LAK on r2SCAN geometries gives an In atom (neighbours O at 2.07, 2.13, 2.17 and 2.40 Å; H at 1.82 Å; nearest metal Ga at 3.13 Å; 1.82 Å from the defect) at interstitial H (charge -1; as H on metal; nearest metals In at 1.8 Å, In at 2.2 Å, Ga at 2.6 Å, In at 2.8 Å and In at 3.4 Å) in amorphous 3:1:1 indium-gallium-zinc oxide (remark: such values missed their lab check, which had only other elements; a learned potential made the glass; usually not the lowest form at this charge; includes a lasting rearrangement of the glass) an indium-115 quadrupolar coupling C_Q of 351 MHz and an EFG tensor asymmetry of 0.57. scalar-relativistic r2SCAN gives an isolated pair of neutral Be and In atoms (lowest electronic state found, spin-unrestricted) a S² expectation value at an internuclear distance of 0.9 Å of 3.75, a S² expectation value at an internuclear distance of 1 Å of 3.75, a S² expectation value at an internuclear distance of 1.1 Å of 3.75, a S² expectation value at an internuclear distance of 1.2 Å of 3.75, a S² expectation value at an internuclear distance of 1.3 Å of 3.76 and a S² expectation value at an internuclear distance of 1.4 Å of 3.76. r²SCAN predicts that an B atom dissolved interstitially in amorphous Ru50Ta50 (initial guess: largest voids, structure relaxed, mean across sites) (remark: not checked against measurements; a learned potential made the glass) has a formation energy with μ_B = E(bulk B) of -1.14 eV and a formation energy of the saddle-point configuration of the lowest-barrier hop, with μ_B = E(bulk B) of -0.01 eV. r2SCAN+rVV10 predicts that Mo(NtBu)2(NMe2)2 adsorbed on bare Mo(110) (molecularly adsorbed at 0.65 per nm²) (remark: at best metastable, as a reacted form is lower in r2SCAN+rVV10) has a net Bader charge of the adsorbate of -1.70 e and a change in work function on adsorption (ΔΦ) of -1.53 eV.